Computed values

## amorphous indium zinc oxide with an atomic In:Zn ratio of 2:1, O atom (bonded to 4 In; 3.36 Å from the defect) at an O vacancy (charge 0; the missing O was bonded to 3 In; nearest metals In at 1.7 Å, In at 2.3 Å, In at 2.5 Å, In at 3.0 Å and In at 3.2 Å)
r²SCAN results
remark: such values missed their lab check; a learned potential made the glass; the structure isn't a minimum in HSE06
¹⁷O quadrupolar coupling constant C_Q: 2.69 MHz
asymmetry parameter η of the electric field gradient tensor: 0.47

## a-InGaZnO (In:Ga:Zn = 2:3:1), O atom (bonded to 1 In, 1 Ga and 1 Zn at 1.83 to 2.09 Å), quenched sample no. 7, free of defects
r²SCAN results
remark: such values missed their lab check; a learned potential made the glass
¹⁷O quadrupolar coupling constant C_Q: 5.86 MHz
asymmetry parameter η of the electric field gradient tensor: 0.50